| Compound | Symmetry | Theory | Result |
|---|---|---|---|
| SrCaF₄ | P4/nmm | DFT (PBE) | ε_∞ (isotropic average) 2.276; orientationally averaged refractive index in the long-wavelength limit 1.509; optical anisotropy Δn (n_e − n_o) 0.003 |
| Ga₂PAs | P4̄m2 | SevenNet-l3i5+D3(BJ) (machine-learned potential) | cell volume per atom 21 Å³ per atom |